Calculated properties

ωB97X-D3(BJ) run on gaseous As(vinyl), name: vinylarsenic finished: ZPE correction = 1.130 eV, harmonic wavenumber of the lowest-frequency vibration = 282 cm^-1, harmonic wavenumber of the highest-frequency mode = 3233 cm^-1
transition-state theory on ωB97M-V//r2SCAN+rVV10 run on amorphous Si3N4 with 4.3×10¹⁴ cm⁻² NH2 and 4.3×10¹⁴ cm⁻² NH, reaction N-H* + Ru(dmbd)(CO)3 → N-Ru(CO)3(dmbd·H)* (Ru(dmbd)(CO)3 = tricarbonyl(2,3-dimethylbutadiene)ruthenium), in-plane cell area 1.16 nm², pressure of the gas 10 Pa (remark: r2SCAN+rVV10 missed its lab check on sticking probabilities; a lower path may exist; its edge-sharing tetrahedra may be unusually reactive; one patch of a glass that a learned potential made; the slab has a lower form; with estimated vibrations) finished: common logarithm of the forward reaction rate coefficient (per second, from the adsorbed state) at 250 °C = -5.4
CCSD(T) with measured sublimation enthalpies run on reaction Mo(PhMe)2(g) + 14 O2(g) → Mo(s) + 14 CO2(g) + 8 H2(g) finished: 298 K reaction enthalpy = -59.94 eV
RPBE on r2SCAN geometries run on Nb (#229), slip by 1/2[1-11] on the (110) plane, ε_xx = ε_yy = +2%, with x and y in the plane (remark: not checked against measurements) finished: γ_us (normal relaxation only) = 680 mJ/m²
r2SCAN on HSE06 geometries run on HfO2 (#29), oxygen divacancy (V_O–V_O), charge -1, spin 1/2, on the O site with 4 Hf at a mean 2.18 Å and the O site with 4 Hf at a mean 2.18 Å, about C1 symmetry, nucleus: Hf with 5 O at 2.04 to 2.26 Å, 3.26 Å from the atom with the most spin (remark: this charge is never the stable one; the electron may be partly the host's own) finished: atomic spin population (Voronoi partitioning) = 0.099 electrons
LAK ΔSCF on r2SCAN geometries run on a-In-Zn-O (cation ratio In:Zn = 1:1), Zn atom (neighbours O at 1.90, 1.95 and 2.00 Å; H at 1.69 Å; nearest metal In at 3.06 Å; 1.69 Å from the defect) at interstitial H (charge -1; as H on metal; nearest metals Zn at 1.7 Å, In at 1.8 Å, Zn at 2.5 Å, In at 2.8 Å and Zn at 3.3 Å) (remark: not checked against measurements; a learned potential made the glass; usually not the lowest form at this charge; without the cell's charged background, about 0.2 eV higher per unit of positive charge) finished: Zn 2p chemical shift in binding energy, referenced to the average of all Zn sites in the defect-free film = -0.20 eV
r2SCAN+rVV10 run on tetragonal (P42/nmc) HfO2 with La on 6.25% of the cation sites and Nb on 6.25% of the cation sites, clamped to the polar phase's (001) plane at -2% biaxial strain, in its own lowest orientation, one quasi-random Hf28La2Nb2O64 cell (remark: the tetragonal cell is distorted, and is tetragonal only on average) finished: ECN(O) = 3.1, average first-shell bond length of O = 2.113 Å
harmonic transition-state theory on rev-vdW-DF2 run on SiF3CH3* dissociation into CH3* and SiF3* on W(110) (remark: this method missed its lab check on barriers; DFT didn't follow the whole path) finished: decadic logarithm of the forward rate coefficient in s⁻¹ at 200 °C = 5.5, decadic logarithm of the forward rate coefficient in s⁻¹ at 300 °C = 6.4, decadic logarithm of the forward rate coefficient in s⁻¹ at 400 °C = 7.0, log10 of the reverse reaction rate per site in s⁻¹ at unit coverages and 300 °C = -2.4, log₁₀ of the surface reaction probability per collision from the gas phase at 300 °C = -6.7
transition-state theory on rev-vdW-DF2//r2SCAN+rVV10 run on bare TiN(100), reaction [C2H3O2]* + MoCp2H2 → H* + [C2H3O2]MoH(C5H5)2* (MoCp2H2 = bis(cyclopentadienyl)dihydridomolybdenum) at a full inhibitor layer of acetic acid (bound by AcOH → C2H3O2* + ½ H2; 5.6 per nm²), 1.78 nm² cell, gas at 10 Pa (remark: not checked against measurements; a higher saddle may lie on the way; an unconfirmed saddle; with estimated vibrations) finished: activation energy for reaction out of the adsorbed state from the Arrhenius equation at 250 °C = 3.26 eV, common logarithm of the forward reaction rate coefficient (per second, from the adsorbed state) at 250 °C = -19.1, log10 of the rate constant of the reverse reaction in s⁻¹ at 250 °C = 2.1, log10 of the site-normalized forward reaction rate in s⁻¹ at 250 °C, treating the reaction as irreversible = -29.1
r2SCAN on r2SCAN+rVV10 geometries run on α-Al2O3 (0001) (hydroxylated, bridging OH: 15.3 nm⁻²), O atom (in a molecule with no bond to the surface; bonded to H and C; accepting an H bond from O, donating an H bond to O) of intact adsorbed acetylacetone (enol), coverage 0.73 × 10¹⁴ cm⁻² finished: atoms-in-molecules (AIM) charge on O in the ground state = -1.23 e, Bader charge of O with the core hole (hole charge included) = -0.73 e, screening electrons gained by the adsorbate with the core hole (Bader count, which overstates charge transfer) = 0.09
PBE0-D3(BJ)/SMD//B3LYP-D4 run on conversion of CH3C(O)OOH and Si(OH)(GeH3)(SiH3)2 to CH3COOH and Si(OH)(SiH3)2(OGeH3) in an aqueous medium, undissociated solutes at 1 mol L⁻¹ in pure water, no explicit solvent molecules (remark: checked against only a few measurements) finished: Gibbs free energy of reaction at 25 °C = -423.0 kJ/mol
HSE06 ΔSCF on r2SCAN geometries run on B4 ZnO, Zn-site Cu next to an O monovacancy (Cu_Zn–V_O), charge +1, atom: O with 1 Cu at 1.88 Å and 3 Zn at 1.93 to 1.98 Å, 1.9 Å from the defect (remark: such values missed their lab check) finished: O 1s core-electron binding energy shift (ΔCEBE) relative to the pristine lattice = 0.11 eV
transition-state theory on HSE06-D3(BJ)//r2SCAN+rVV10 run on a-SiO2 surface terminated by 4.1 Si-CH3 nm⁻², reaction SiMe3(NMe2) → SiMe3* + NMe2* (opening one of the surface's Si-O bonds; SiMe3(NMe2) = (dimethylamino)trimethylsilane), in-plane cell area 1.45 nm², pressure of the gas 10 Pa (remark: r2SCAN+rVV10 missed its lab check on sticking probabilities; a higher saddle may lie on the way; an unconfirmed saddle; may include the release of crowding strain; one patch of a glass that a learned potential made; the product can fall back, so it assumes a further step that takes 1 s; the slab may have a lower form; with estimated vibrations) finished: log10 of the net rate per site in s⁻¹ at 150 °C, ignoring competing reactions = -26.7, log10 of the net rate per site in s⁻¹ at 250 °C, ignoring competing reactions = -24.5, log10 of the net rate per site in s⁻¹ at 350 °C, ignoring competing reactions = -23.0, log10 of the net rate per site in s⁻¹ at 450 °C, ignoring competing reactions = -21.9
RPBE run on Si (#227), periodically ordered alloy containing 1 Ge_Si per 8 Si lattice sites, electrically neutral P-43m cell of Si7Ge, shear loading along [11-2] on (111), fully relaxed apart from the imposed shear finished: shear stress based on instantaneous area at a shear strain γ of 1.4% = 0.73 GPa, shear stress based on instantaneous area at a shear strain γ of 3.5% = 1.78 GPa, shear stress based on instantaneous area at a shear strain γ of 7% = 3.36 GPa, shear stress based on instantaneous area at a shear strain γ of 10.5% = 4.69 GPa, shear stress based on instantaneous area at a shear strain γ of 14% = 5.74 GPa, shear stress based on instantaneous area at a shear strain γ of 17.5% = 6.48 GPa
DFT-PBEsol run on Σ5 (210)[001] symmetric tilt grain boundary in fcc Cu, pulled along its normal at 0 K with the lateral lattice held, 30-site bicrystal 3.6 Å across at its narrowest with boundaries 12 Å apart (remark: not checked against measurements; too small to tell from the scatter between runs) finished: change in the ideal tensile strength from the perfect crystal's (that being pulled the same way in its smallest cell) = -9.3 %
DFT-r2SCAN run on Σ67 (776)[1-10] symmetric tilt grain boundary in bcc Ta (remark: not checked against measurements) finished: single-crystal cleavage work parallel to the boundary planes = 5.90 J m⁻²
r2SCAN+rVV10 run on 5-layer stack of MoS2 in AbA CaC AcA CaC AcA stacking, stacking sequence read from the bottom up, capital letters denote anions (remark: not checked against measurements) finished: interlayer binding energy per unit area per interface = 22.30 meV/Å^2, potential step (top vacuum minus bottom vacuum) = 55.9 mV, out-of-plane dipole moment per unit area P_2D (positive upward) = 0.495 pC/m
ωB97X-D3(BJ) run on gaseous RuH2(PF3)4⁻, doublet, anion of: dihydridotetrakis(trifluorophosphine)ruthenium finished: Ru(center)–H(ligand) distance = 1.628 Å, minimum Ru–P distance between central atom and ligand = 2.165 Å, largest Ru–P separation between centre and ligand = 2.344 Å, H–Ru–H angle = 81 deg, smallest H–Ru–P valence angle = 81 deg, largest hydrogen–ruthenium–phosphorus bond angle = 170 deg
DFT-r2SCAN run on polar orthorhombic ZrO2 (No. 29) with Sr on 6.25% of cation sites, filling adjacent cation planes perpendicular to the b axis one after another, and compensating vacancies on 3.12% of O sites, fully relaxed Zr30Sr2O62 supercell, single-domain, x_1 along the long axis and x_3 along P, with P referenced to fluorite (remark: not checked against measurements) finished: e33 = -1.15 C m⁻², e31 = -1.75 C m⁻², e32 = -1.66 C m⁻², e15 = -0.57 C m⁻², e24 = 0.49 C m⁻²
DFT-r2SCAN run on amorphous oxide with a metal composition of In:Ga:Zn = 2:3:1, O atom (bonded to 2 In and 1 Ga; 3.86 Å from the defect) at an O vacancy (charge 0; the missing O was bonded to 2 In, 1 Ga and 1 Zn; nearest metals Ga at 1.6 Å, In at 1.7 Å, Zn at 2.1 Å, In at 2.5 Å and In at 3.5 Å) (remark: such values missed their lab check; a learned potential made the glass) finished: oxygen-17 quadrupolar coupling C_Q = 5.17 MHz, quadrupole asymmetry parameter η = 0.28
r2SCAN-D4/SMD//B3LYP-D4 run on aqueous Si(OH)3-SnH3 + HF2⁻ reaction (Si–Sn cleavage, SiGeSn cluster model), associative pathway, 3 additional explicit waters, etchant concentration 1 mol/L (remark: this method missed its lab check) finished: Gibbs free energy barrier at 25 °C (largest rise from the reactants or any preceding minimum) = 36.5 kJ/mol, decadic logarithm of the Eyring–Polanyi rate per bond in s⁻¹ at 25 °C with etchant at 1 mol dm⁻³ = 6.4
r2SCAN-D4//ωB97X-D3(BJ) run on gaseous (SiH3)2O, name: disiloxane (remark: not checked against measurements) finished: vertical ionisation energy (VIE) = 10.54 eV, adiabatic ionization energy = 10.23 eV
LAK on r2SCAN geometries run on amorphous In-Ga-Zn oxide (In:Ga:Zn = 10:1:1), O atom (neighbours Ga at 1.86 Å (which has 4 O), In at 2.05 Å (5 O), In at 2.28 Å (6 O), In at 2.57 Å (6 O); 2.08 Å from the defect) at an O vacancy (charge +2; the missing O was bonded to 2 In and 1 Ga; nearest metals In at 2.0 Å, In at 2.2 Å, Ga at 2.3 Å, In at 3.6 Å and Zn at 3.8 Å) (remark: such values missed their lab check; a learned potential made the glass; includes a lasting rearrangement of the glass) finished: oxygen-17 quadrupolar coupling C_Q = 4.27 MHz, quadrupole asymmetry parameter η = 0.42
rev-vdW-DF2 run on AlMe3 adsorbed on θ-TaN(0001), with a full layer of NH in the places of the next N, molecular adsorbate, areal density 1.12 nm⁻² (remark: an idealized termination) finished: shortest interfacial Al-N bond, adsorbate Al to substrate N = 2.08 Å